Simulation summary

RhPt2Zn3 (space group P4/mmm) | r2SCAN+rVV10 | average volume per atom: 14 A^3/atom
tetragonal Ba2 Pd1 Sr2 (space group P4/mmm) | r2SCAN meta-GGA | average volume per atom: 49 A^3/atom
tetragonal Ba2 Bi1 Na2 Sb1 (space group P-4m2) | r2SCAN meta-GGA | average volume per atom: 42 A^3/atom
hexagonal Ag3 Ti1 (space group P63/mmc) | r2SCAN meta-GGA | average volume per atom: 17 A^3/atom
NaLi3Sr2Se4 (space group Cm) | DFT (PBEsol) | average volume per atom: 24 A^3/atom
orthorhombic As3 Ga5 P2 (space group Imm2) | DFT (PBEsol) | average volume per atom: 22 A^3/atom
YZrTi2P2 (space group I4mm) | HSE06 hybrid DFT | average volume per atom: 17 A^3/atom
tetragonal Al3 Rh2 Ti1 (space group P4/mmm), -0.75% isotropic strain within the (001) plane | r2SCAN+rVV10 | average volume per atom: 14 A^3/atom
rhombohedral Cd1 Mg1 O2 (space group R3m), +3.6% isotropic strain within the (0001) plane | r2SCAN meta-GGA | average volume per atom: 15 A^3/atom
tetragonal Hf2 Mg3 Ru1 (space group P4/mmm) | DFT (PBEsol) | average volume per atom: 20 A^3/atom
tetragonal B1 Ir1 Mg1 Ni2 (space group P4/mmm) | HSEsol | average volume per atom: 12 A^3/atom
monoclinic Br2 H1 K1 (space group C2/c) | DFT (PBEsol) | average volume per atom: 31 A^3/atom
tetragonal Nb3 Ru1 (space group P4/mmm) | r2SCAN meta-GGA | average volume per atom: 17 A^3/atom
trigonal As1 Ga3 In1 Sb3 (space group P3m1) | DFT (PBEsol) | average volume per atom: 29 A^3/atom
RhAl3S6 (space group R-3), -0.8% uniaxial strain along [0001] | r2SCAN meta-GGA | average volume per atom: 17 A^3/atom
Nb2TaC3 (space group Immm) | r2SCAN meta-GGA | average volume per atom: 11 A^3/atom